Crystal	Case	Functional	Remark	Result
Mg in the Σ11 (332) symmetric grain boundary with a [1-10] tilt axis in bcc Mo	solute in place of Mo, solute density per area 1.07 nm⁻²	PBEsol + Landauer transport	the same calculation in r2SCAN missed its lab check on pure metals' clean boundaries; may not be converged	segregation-induced change in GB specific resistance -0.017 fΩ m²; resistance–area product (RA) 0.869 fΩ m²; mean electron reflectance 52.0 %; Landauer conductance divided by cross-sectional area 0.5986 ×10¹⁵ S/m²
amorphous In-Zn mixed oxide with a molar In-to-Zn ratio of 1:3	O atom (bonded to 2 In and 2 Zn; 3.41 Å from the defect) at interstitial H (charge -1; as H on metal; nearest metals Zn at 1.6 Å, Zn at 1.8 Å, Zn at 1.8 Å, Zn at 2.5 Å and Zn at 3.3 Å)	HSE06 on r2SCAN geometries	such values missed their lab check; a learned potential made the glass; usually not the lowest form at this charge	¹⁷O QCC (C_Q) 1.38 MHz
NH2-covered Al/Co-terminated CoAl(110)	surface cell area 0.91 nm²	rev-vdW-DF2	the program warned about an electronic state	Φ at 6.6 adsorbates per nm² 3.04 eV; average Bader charge per adsorbate at a coverage of 6.6 nm⁻² -0.70 e
gaseous MgEt(NH2)⁻	doublet, anion of: amido(ethyl)magnesium	ωB97X-D3(BJ)	-	zero-point energy E_ZP 2.352 eV
atomic Ni adsorbed on Ni/Si-terminated NiSi(111) precovered with 13.0 Si per nm²	1.16 nm² cell	r2SCAN+rVV10//rev-vdW-DF2	the same calculation in rev-vdW-DF2 missed its lab check on clean surfaces	E_f vs. bulk Ni -0.29 eV; change in adsorption energy relative to the clean surface (positive = weaker binding) 0.22 eV
manganese–cesium neutral-atom pair in isolation	zero of energy at infinitely separated atoms, lowest electronic state obtained	scalar-relativistic MP2	not checked against measurements	interaction energy at a separation of 0.9 Å 259.5 eV; interaction energy at a separation of 1 Å 162.4 eV; interaction energy at a separation of 1.1 Å 105.2 eV; interaction energy at a separation of 1.2 Å 70.67 eV; interaction energy at a separation of 1.3 Å 46.57 eV; interaction energy at a separation of 1.4 Å 30.45 eV
the reactant complex of the gas-phase abstraction Ru(acac)2(CO)2 + H → Ru(CH3C(O)CHC(CH2)O)(acac)(CO)2 + H2	doublet; acac: acetylacetonate	PBE0-D3(BJ)//ωB97X-D3(BJ)	not checked against measurements	enthalpy at 298 K with respect to the infinitely separated reactants -1.3 kJ mol⁻¹
skutterudite BaRu4Sb12	r²SCAN geometry	LAK + Boltzmann transport with a constant mean free path	the same calculation in r2SCAN missed its lab check; the mean Hall coefficient's sign depends on the scattering that is assumed	ordinary R_H (295 K, B → 0) 7.97 ×10⁻¹⁰ m³/C